DFT results

Within r2SCAN, the complex formed by a hydrogen interstitial and magnesium substituting for silicon (H_{i}–Mg_{Si}) in 4H-SiC (4H polytype, charge -1, Cs symmetry, atom: the defect's H, with 1 C and 1 Mg as neighbours) is found to have a highest local vibrational mode (LVM) frequency with only this atom allowed to move of 3033 cm-1, a middle principal Einstein frequency of the atom with the rest of the lattice held fixed of 1179 cm-1 and a lowest principal Einstein frequency of the atom with the rest of the lattice held fixed of 682 cm-1.
A silicon interstitial (Si_{i}) in β-Si3N4 (charge +1, S6 symmetry, atom: the defect's Si, with 6 N and 6 Si as neighbours) was studied in RPBE at r²SCAN's lattice, where its highest local vibrational mode (LVM) frequency with only this atom allowed to move equals 220 cm-1.
Within r2SCAN, the complex formed by a carbon interstitial and a germanium substitutional (C_{i}–Ge_{Si}) in diamond cubic Si (space group Fd-3m) (charge +1, Cs symmetry, atom: the defect's C, with 3 Si as neighbours) is found to have a highest local vibrational mode (LVM) frequency with only this atom allowed to move of 788 cm-1, a middle principal Einstein frequency of the atom with the rest of the lattice held fixed of 759 cm-1 and a lowest principal Einstein frequency of the atom with the rest of the lattice held fixed of 294 cm-1.
Within r2SCAN, the complex formed by a hydrogen interstitial and nitrogen substituting for oxygen (H_{i}–N_{O}) in β-Ga2O3 (charge 0, at a 3-fold site of O, Cs symmetry, atom: the defect's H, with 1 N as neighbours) is found to have a highest local vibrational mode (LVM) frequency with only this atom allowed to move of 3105 cm-1, a middle principal Einstein frequency of the atom with the rest of the lattice held fixed of 1198 cm-1 and a lowest principal Einstein frequency of the atom with the rest of the lattice held fixed of 1168 cm-1.
Nitrogen substituting for oxygen (NO) in quartz (SiO2) (space group P3221) (charge +1, C1 symmetry, atom: the defect's N, with 2 Si as neighbours) was studied in r2SCAN, where its highest local vibrational mode (LVM) frequency with only this atom allowed to move equals 819 cm-1, its middle principal Einstein frequency of the atom with the rest of the lattice held fixed equals 357 cm-1 and its lowest principal Einstein frequency of the atom with the rest of the lattice held fixed equals 309 cm-1.
The complex formed by a hydrogen interstitial and boron substituting for gallium (H_{i}–B_{Ga}) in α-GaN (charge +1, Cs symmetry, atom: the defect's H, with 1 N as neighbours) was studied in r2SCAN, where its highest local vibrational mode (LVM) frequency with only this atom allowed to move equals 3410 cm-1, its middle principal Einstein frequency of the atom with the rest of the lattice held fixed equals 770 cm-1 and its lowest principal Einstein frequency of the atom with the rest of the lattice held fixed equals 726 cm-1.
The complex formed by a hydrogen interstitial and a boron-on-nitrogen antisite (H_{i}–B_{N}) in hexagonal BN (at the measured lattice, charge -1, Cs symmetry, atom: the defect's B, with 1 H and 3 B as neighbours) was studied in r2SCAN, where its highest local vibrational mode (LVM) frequency with only this atom allowed to move equals 1098 cm-1, its middle principal Einstein frequency of the atom with the rest of the lattice held fixed equals 1086 cm-1 and its lowest principal Einstein frequency of the atom with the rest of the lattice held fixed equals 608 cm-1.
The complex formed by tin substituting for hafnium and silicon substituting for hafnium (SnHf–SiHf) in m-HfO2 (charge 0, C1 symmetry, atom: the defect's Si, with 4 O as neighbours) was studied in r2SCAN, where its highest local vibrational mode (LVM) frequency with only this atom allowed to move equals 640 cm-1, its middle principal Einstein frequency of the atom with the rest of the lattice held fixed equals 612 cm-1 and its lowest principal Einstein frequency of the atom with the rest of the lattice held fixed equals 506 cm-1.
The complex formed by a hydrogen interstitial and fluorine substituting for oxygen (H_{i}–F_{O}) in zircon-type ZrSiO4 (charge -1, C1 symmetry, atom: the defect's H, with 1 Si as neighbours) was studied in r2SCAN (remark: a nearby empty level may soften the modes too much), where its highest local vibrational mode (LVM) frequency with only this atom allowed to move equals 2245 cm-1, its middle principal Einstein frequency of the atom with the rest of the lattice held fixed equals 1317 cm-1 and its lowest principal Einstein frequency of the atom with the rest of the lattice held fixed equals 742 cm-1.
Within r2SCAN, the complex formed by nitrogen substituting for oxygen and carbon substituting for oxygen (NO–CO) in α-Al2O3 (charge +3, C1 symmetry, atom: the defect's C, with 1 N, 1 O and 2 Al as neighbours) is found to have a highest local vibrational mode (LVM) frequency with only this atom allowed to move of 1146 cm-1, a middle principal Einstein frequency of the atom with the rest of the lattice held fixed of 708 cm-1 and a lowest principal Einstein frequency of the atom with the rest of the lattice held fixed of 483 cm-1.
Within r2SCAN, the complex formed by a hydrogen interstitial and aluminum substituting for gallium (H_{i}–Al_{Ga}) in InGaZnO4 (space group P2/m) (Ga and Zn ordered in rows, charge +1, C1 but nearly Cs symmetry, atom: the defect's Al, with 5 O and 1 H as neighbours) is found to have a highest local vibrational mode (LVM) frequency with only this atom allowed to move of 526 cm-1, a middle principal Einstein frequency of the atom with the rest of the lattice held fixed of 493 cm-1 and a lowest principal Einstein frequency of the atom with the rest of the lattice held fixed of 350 cm-1.
The complex formed by a hydrogen interstitial and nitrogen substituting for oxygen (H_{i}–N_{O}) in c-In2O3 (charge 0, C1 symmetry, atom: the defect's N, with 1 H and 4 In as neighbours) was studied in r2SCAN, where its highest local vibrational mode (LVM) frequency with only this atom allowed to move equals 914 cm-1, its middle principal Einstein frequency of the atom with the rest of the lattice held fixed equals 570 cm-1 and its lowest principal Einstein frequency of the atom with the rest of the lattice held fixed equals 439 cm-1.